First-principles data

Compound	System	Theory	Remark	Result
ruthenium (0001) bearing a complete H adlayer in the fcc positions	N atom (in C16H41HfN4, which has no bond to the surface; bonded to H, 2 C and Hf) of reacted Hf(NEt2)4 (turned into C16H41HfN4 (with H from the slab, with no bond to the surface)), at a coverage of 0.63/nm²	r²SCAN ΔSCF on r²SCAN+rVV10 geometries	not checked against measurements; other products may be lower	initial-state part of the N 1s shift (relative to N bonded to 2 C and Hf in gaseous Hf(NEt2)4, after adding the adsorbate-free surface's work function) 4.22 eV
Si(111) with an overlayer of Si₃N₄	N atom (bonded to 1 H at 1.01 Å and 2 Si at 1.69 to 1.73 Å; 3.2 Å from the defect's centre; 5.0 Å into the amorphous Si3N4 from the other interface) at an N vacancy (charge 0; spin moment 1 μB; 4.2 Å into the amorphous Si3N4 from the interface) in a stack	PBEsol ΔSCF on HSE06 geometries	atoms' shifts narrowly missed their lab check; one small model of the interface; atoms move off their sites	initial-state contribution to the N 1s core-level shift relative to the same atom without the defect -1.98 eV; screening part of the defect-induced N 1s core-level shift (same atom, with vs. without the defect) 0.09 eV